Computed values

We ran r2SCAN meta-GGA on KBaAl4Si4 (P4/mmm) and found that its net magnetic moment μ is 0.00 μB/atom.

When KAgF4 (I4/mcm) is calculated with DFT (PBE), the net magnetic moment μ is 0.00 μB/atom.

We ran r2SCAN+rVV10 on Fe2B2O5 (P-1) and found that its net magnetic moment μ is 0.00 μB/atom.

We ran r2SCAN meta-GGA on RhSnY (Pnma) and found that its net magnetic moment μ is 0.00 μB/atom.

When AlLi3S3 (Cmc21) is calculated with r2SCAN+rVV10, the net magnetic moment μ is 0.00 μB/atom.

We ran r2SCAN+U on MnO8P2Sr (C2/c) and found that its net magnetic moment μ is 0.00 μB/atom.

We ran r2SCAN meta-GGA on O7P2Rb4 (Cm) and found that its net magnetic moment μ is 0.00 μB/atom.

When Ba3MgO8Si2 (P-3m1) is calculated with r2SCAN meta-GGA, the net magnetic moment μ is 0.00 μB/atom.

We ran r2SCAN+U on BaMn5O6 (P31m) and found that its net magnetic moment μ is 0.00 μB/atom.

We ran r2SCAN meta-GGA on Co4InTi2Tl (R-3m) and found that its net magnetic moment μ is 0.00 μB/atom.

When F6HfPb (R-3) is calculated with DFT (PBE), the net magnetic moment μ is 0.00 μB/atom.

We ran r2SCAN+rVV10 on Na3Mg2PBr4 (R-3m) and found that its net magnetic moment μ is 0.00 μB/atom.

We ran r2SCAN+U on ClF3MnRb (P-62m) and found that its net magnetic moment μ is 0.00 μB/atom.

When MnV4O5 (P-1) is calculated with r2SCAN+U, the net magnetic moment μ is 0.00 μB/atom.

We ran r2SCAN meta-GGA on CrLi2MoS4 (P2/m) and found that its net magnetic moment μ is 0.00 μB/atom.

When YBr (P4/nmm) is calculated with r2SCAN+rVV10, the net magnetic moment μ is 0.00 μB/atom.